DFT results

triclinic CaAsO3(100) surface (space group #2), terminated by 2 O over O; DFT (r2SCAN); out-of-plane displacement of outer oxygen atoms (positive away from the slab centre) -0.09 angstrom
monoclinic Sn3In2S7(100) surface (space group #11), terminated by S over SnS, from the bulk band edges; DFT (r2SCAN); valence band maximum below the vacuum level 5.7 eV